First-principles data

According to HSE, Sc<sub>3</sub>Hf<sub>2</sub>TiIr<sub>6</sub> (space group Cmmm) has an electronic density of states near the Fermi level (within about 0.4 eV) of 0.353 states/eV per atom.
According to HSE03, Co<sub>6</sub>HfTaTiSi<sub>6</sub> (space group Fmm2) has an electronic density of states near the Fermi level (within about 0.4 eV) of 0.338 states/eV per atom.
At the r²SCAN level, ScAu<sub>6</sub>Zn (space group C2/m) (P4/mmm order) shows an electronic density of states near the Fermi level (within about 0.4 eV) of 0.461 states/eV per atom.
According to BEEF-vdW, Ti<sub>7</sub>In<sub>4</sub> (space group R-3m) (+1% uniaxial strain along [0001], other dimensions held) has an electronic density of states near the Fermi level (within about 0.4 eV) of 1.317 states/eV per atom and a spin polarisation near the Fermi level of -6.31 %.
At the r²SCAN level, HfTi3N2 (space group Imma) (on the lattice of Ti3VN2) shows an electronic density of states near the Fermi level (within about 0.4 eV) of 0.415 states/eV per atom.
According to r²SCAN, Lu<sub>2</sub>Zn<sub>3</sub>Si (space group Fmmm) has an electronic density of states near the Fermi level (within about 0.4 eV) of 0.450 states/eV per atom.
At the LDA level, W<sub>6</sub>Os<sub>7</sub> (space group R-3m) shows an electronic density of states near the Fermi level (within about 0.4 eV) of 0.834 states/eV per atom.
According to WC, TaIrSi (space group Pnma) has an electronic density of states near the Fermi level (within about 0.4 eV) of 0.318 states/eV per atom.
At the HSE level, Co<sub>6</sub>NiPd (space group Pm) (Pm order with 56% unlike pairs) (remark: doubtful: the cells may be in different spin or electronic states, so their differences needn't come from the stated change) shows an electronic density of states near the Fermi level (within about 0.4 eV) of 0.314 states/eV per atom, a spin polarisation near the Fermi level of -26.83 % and a maximum site-projected spin moment of 2.117 μB.
At the HISS level, Pd<sub>3</sub>TaTeSe<sub>7</sub> (space group Pm) shows an electronic density of states near the Fermi level (within about 0.4 eV) of 0.299 states/eV per atom.
According to HSEsol, Mg<sub>3</sub>PdAu<sub>5</sub>Zn<sub>3</sub> (space group Imm2) (+1.5% uniaxial strain along [100], other dimensions held) has an electronic density of states near the Fermi level (within about 0.4 eV) of 0.226 states/eV per atom.
At the GGA-PBEsol level, Hf<sub>4</sub>CN<sub>2</sub> (space group P1) shows an electronic density of states near the Fermi level (within about 0.4 eV) of 0.281 states/eV per atom and an E − E(C2/m ordering) of -33.16 meV/atom.
According to AM05, Hf2Zr2RuRh3 (space group Pm) (Amm2 order with 40% unlike pairs) has an electronic density of states near the Fermi level (within about 0.4 eV) of 0.482 states/eV per atom.
At the WC level, ordered Zn<sub>0.5</sub>Hg<sub>0.5</sub>AsP (space group C2) (C2 order with 50% unlike pairs) shows an electronic density of states near the Fermi level (within about 0.4 eV) of 0.071 states/eV per atom.
At the WC level, Pt<sub>3</sub>O<sub>4</sub> (space group Pm-3n) (-1.5% uniaxial strain along [001]) (remark: doubtful) shows an electronic density of states near the Fermi level (within about 0.4 eV) of 0.679 states/eV per atom.
According to GGA-PBEsol, Sn6TeSe (space group Pmm2) (+1.6% biaxial strain in the (010) plane) (remark: doubtful) has an electronic density of states near the Fermi level (within about 0.4 eV) of 0.412 states/eV per atom and a strain energy of 4.784 meV/atom.
At the r²SCAN level, MnCo<sub>2</sub>Fe<sub>9</sub> (space group P4/mmm) (remark: doubtful: it relaxed to a cell whose proportions differ from the given one's by over 8%) shows an electronic density of states near the Fermi level (within about 0.4 eV) of 0.672 states/eV per atom, a spin polarisation near the Fermi level of -55.90 %, an elastic stiffness constant C<sub>11</sub> of 98.09 GPa, an elastic stiffness constant C<sub>12</sub> of 232.1 GPa, an elastic stiffness constant C<sub>13</sub> of 100.6 GPa and an elastic stiffness constant C<sub>33</sub> of 255.4 GPa.
At the BEEF-vdW level, C<sub>10</sub>H<sub>8</sub>Br<sub>2</sub>F<sub>2</sub>Sb<sub>2</sub>Pd (space group P-1) shows an electronic density of states near the Fermi level (within about 0.4 eV) of 0.169 states/eV per atom.
At the GGA-PBEsol level, Nb<sub>3</sub>PdO<sub>8</sub> (space group Cm) shows an electronic density of states near the Fermi level (within about 0.4 eV) of 0.225 states/eV per atom.
According to r²SCAN, B<sub>2</sub>Al<sub>5</sub>As<sub>4</sub>Bi<sub>3</sub> (space group R3m) (at 1 GPa) has an electronic density of states near the Fermi level (within about 0.4 eV) of 0.107 states/eV per atom.
According to GGA-PBEsol, GeSnC (space group Fdd2) (remark: doubtful: the cells may differ in a second way, such as a distortion that only some of them made, so their differences needn't come from the stated change) has an electronic density of states near the Fermi level (within about 0.4 eV) of 0.320 states/eV per atom.
At the OFR2 level, V<sub>2</sub>MoS<sub>8</sub> (space group Cmm2) shows an electronic density of states near the Fermi level (within about 0.4 eV) of 0.363 states/eV per atom.
At the GGA-PBEsol level, Ba<sub>3</sub>Sr<sub>2</sub>CaPd<sub>3</sub>Ag<sub>3</sub> (space group C2) (+2% biaxial strain in the (100) plane) shows an electronic density of states near the Fermi level (within about 0.4 eV) of 0.513 states/eV per atom, a strain energy of 4.583 meV/atom and an average in-plane normal stress (+ tensile, − compressive) of 1.199 GPa.
According to r²SCAN, Cr<sub>2</sub>RuPt (space group Pmmm) has an electronic density of states near the Fermi level (within about 0.4 eV) of 1.017 states/eV per atom.
According to GGA-PBEsol, Co<sub>2</sub>Sn<sub>3</sub> (space group P-4c2) (+1% biaxial strain in the (001) plane) has an electronic density of states near the Fermi level (within about 0.4 eV) of 0.715 states/eV per atom and an average in-plane normal stress (+ tensile, − compressive) of 2.109 GPa.
At the r²SCAN level, Fe<sub>2</sub>NiB (space group I-4) (+1% uniaxial strain along [001], other dimensions held) shows an electronic density of states near the Fermi level (within about 0.4 eV) of 0.641 states/eV per atom, a spin polarisation near the Fermi level of -50.95 %, a maximum site-projected spin moment of 2.769 μB, a strain energy of 1.104 meV/atom and a uniaxial normal stress (compression negative) of 3.462 GPa.
At the r²SCAN+rVV10 level, WSn2PtTe8 (space group P3m1) shows an electronic density of states near the Fermi level (within about 0.4 eV) of 0.565 states/eV per atom.
According to HSE, Au<sub>3</sub>AlSbBi (space group P2<sub>1</sub>/m) has an electronic density of states near the Fermi level (within about 0.4 eV) of 0.284 states/eV per atom.
At the GGA-PBEsol level, Cu<sub>2</sub>SnBi (space group P-3m1) (P-3m1 order with 25% unlike pairs) shows an electronic density of states near the Fermi level (within about 0.4 eV) of 0.372 states/eV per atom.
According to r²SCAN, Mn<sub>2</sub>Ag<sub>5</sub>Ga (space group Pbam) (remark: not the ground state) has an electronic density of states near the Fermi level (within about 0.4 eV) of 0.391 states/eV per atom, a spin polarisation near the Fermi level of -30.32 % and a maximum site-projected spin moment of 4.312 μB.
According to N12, sigma-phase Ta<sub>2</sub>Al (+3.6% biaxial strain in the (110) plane, other dimensions held) has an electronic density of states near the Fermi level (within about 0.4 eV) of 0.696 states/eV per atom.
According to HSE, Mg<sub>4</sub>BC (space group P3m1) has an electronic density of states near the Fermi level (within about 0.4 eV) of 0.249 states/eV per atom.